DFT results

Q: What does HSE06 on r²SCAN geometries give for an O atom (bonded to 4 In; 3.66 Å from the defect) at an O vacancy holding one H (charge +1; as H on metal; the missing O was bonded to 4 In; nearest metals In at 2.0 Å, In at 2.4 Å, In at 2.5 Å, In at 2.6 Å and In at 3.2 Å) in amorphous InGaO_x (In/Ga = 3/1) (remark: such values missed their lab check; a learned potential made the glass)?
A: The ¹⁷O QCC (C_Q) is -2.03 MHz.

Q: What does LDA on r²SCAN+rVV10 geometries give for a free-standing (10-10) film of 6 cation layers cut from wurtzite (P63mc) AlN (2×1 cell, with 3 HF taken up on each face per 31 Å² cell) (remark: not checked against measurements)?
A: The E_surf (mean of both faces, relative to the crystal and free HF at 0 K) is -1.70 J m⁻², the excess energy over bulk wurtzite (space group P63mc) and isolated HF at 0 K is -273.0 meV per cation and the total-energy change on adsorption per HF added to the pristine slab (negative if stabilizing) is -2.672 eV.

Q: What does PBEsol (partly with r²SCAN force constants) + T-matrix and Boltzmann transport give for In_Be in wurtzite beryllium oxide (q = +1, without phonon-carrier scattering, orientational average) (remark: the same calculation in r2SCAN missed its lab check on dopants that give free carriers; the defect's scattering is probably a little low; from a small supercell, whose images affect the defect strongly)?
A: The κ_lat(300 K) at a defect concentration of 1×10¹⁷ cm⁻³ is 370 W/m·K, the phononic thermal conductivity at 300 K with 1 × 10¹⁸ defects per cubic centimeter is 360 W/m·K, the lattice heat conductivity for 1 × 10¹⁹ defects per cubic centimeter at 300 K is 310 W/m·K, the lattice thermal conductivity at 300 K for a defect concentration of 1 × 10²⁰ cm⁻³ is 156 W/m·K and the κph (T = 300 K, n_def = 1 × 10²¹ cm⁻³) is 36.1 W/m·K.

Task: estimate the r²SCAN ΔSCF result for a W atom (bonded to 1 H at 1.97 Å, 2 O at 2.00 to 2.60 Å and 6 W at 2.68 to 3.29 Å; bonded to the added H; in the electrode's outer plane that the polarization points towards) at H on O's site (1.1 Å outside the electrode's outer plane that the polarization points towards) in a stack of orthorhombic Hf0.5Zr0.5O2 capacitor with W(001) electrodes and 6.0 excess oxygen atoms per nm² (remark: atoms' shifts narrowly missed their lab check; one small model of the interface; the stack has a lower, rebuilt form; includes a wider rearrangement of the stack).
Answer: W 4f core-level shift (CLS) referenced to the same atom in the defect-free cell 0.02 eV

Task: estimate the r²SCAN result for Zn at the coincidence interface of Cu(111) with O-terminated α-quartz SiO2(0001) (most stable site, one solute atom per 0.66 nm², matched at 4:1 surface cells, rotated by 0°, SiO2 strained by 2.8% and 2.8%) (remark: an idealized interface, with no sites tried inside the SiO2).
Answer: d_min(Zn-O) at the Zn solute 2.03 Å, d_min(Zn-Cu) at the Zn solute 2.52 Å, Bader charge of solute Zn 0.52 e and Voronoi volume of the Zn solute 12.2 Å3

Q: What does RPBE//rev-vdW-DF2 give for the reaction Zr(CH3)* → Zr* + CH3* on Si-terminated ZrSi2(021) (axes c < a < b) (remark: an earlier saddle may be higher)?
A: The forward activation barrier from the adsorbed reactant is 0.25 eV.

Q: What does r²SCAN give for the substitutional-interstitial Al-C pair (Al on the Ir site) in iridium (Ir) (Fm-3m) (108-site supercell, pair separation 2.18 Å, 4 common host neighbors, C coordinated by 5 Ir) (remark: not checked against measurements; the interaction reaches far, so further shells and periodic images may matter)?
A: The binding energy (positive for attraction) is 0.035 eV.

Q: What does r²SCAN ΔSCF on r²SCAN+rVV10 geometries give for a surface N atom (bonded to H and Ta; 1.7 Å above the adsorbate-free surface's top heavy atom) beside reacted H2O (split into OH (on Ta) and H (on N)) on bare cubic TaN(100), distorted (coverage 0.65 per nm²) (remark: its lab check passed, but had no case like this; the thin slab distorts; the surface is metastable, as it has a lower form; the slab is probably too thin, so it may be 0.4 eV off; other products may be lower)?
A: The N 1s core-electron binding energy (CEBE) from EF on a scale anchored to one measured line is 396.89 eV, the N 1s relative binding energy (substrate line set to zero) is -1.53 eV, the initial-state contribution to the substrate-referenced nitrogen 1s binding-energy shift is -2.15 eV and the final-state term of ΔEB(N 1s) relative to the substrate peak is 0.62 eV.

Q: What does r²SCAN give for P_Ta in a-Ta2N (site average) (remark: not checked against measurements; a learned potential made the glass)?
A: The substitution energy relative to bulk P and bulk Ta is 1.02 eV.

Task: estimate the ωB97M-V/SMD//B3LYP-D4 with 12 explicit outer waters result for the reaction of [VO2(H2O)4]⁺ with H2O2 in water to give [VO(O2)(H2O)4]⁺ and H2O (ligand, in any protonation state: peroxide) (remark: not checked against measurements, and ωB97M-V/SMD's mean absolute error on binding constants is 1.8 log units).
Answer: log K value for the reaction at 25 °C 6.7 and standard Gibbs free energy of reaction at 25 °C -38.5 kJ mol⁻¹

Task: estimate the vdW-DF2 result for GaCl on the bare copper (111) surface (molecular adsorption, coverage 1.14 nm⁻²) (remark: the same calculation in r2SCAN+rVV10 missed its lab check).
Answer: adsorption energy (negative if bound) -0.64 eV

Task: estimate the LAK on r²SCAN geometries result for an In atom (bonded to 6 O; 3.03 Å from the defect) at interstitial H (charge +1; as a hydroxyl; nearest metals Zn at 2.4 Å, In at 2.4 Å, In at 2.7 Å, In at 2.8 Å and In at 3.0 Å) in amorphous In-Ga-Zn oxide (In:Ga:Zn = 4:2:3) (remark: such values missed their lab check, which had only other elements; a learned potential made the glass; the sign means little, as η is near 1).
Answer: nuclear quadrupole interaction constant C_Q(¹¹⁵In) -135 MHz